| Crystal | Symmetry | Case | Functional | Result |
|---|---|---|---|---|
| In4Al3P3As4 | R3m, No. 160 | biaxial ε_∥ = -1%, (0001) plane | GGA-PBE | E(ε) − E(0) 2.128 meV atom⁻¹; direction-averaged in-plane stress σ_ip (positive for tension) -1.353 GPa |
| InAlPAs | Pmm2 | -3% biaxial strain in the (001) plane | PBE0@PBE | computed E_gap 2.20 eV |
| Ag6STeBr2 | C2, No. 5 | - | GGA-PBE | cell volume per atom 25.4 Å^3/atom |
| NaLaPt10 | P6/mmm, No. 191 | - | GGA-PBEsol | E_form -0.41 eV/atom |